Ba₂ZnAl₇ (P-4m2) by r2SCAN meta-GGA -> imaginary dielectric function ε2 (interband only) at 3 eV 18, imaginary dielectric function ε2 (interband only) at 5 eV 4.3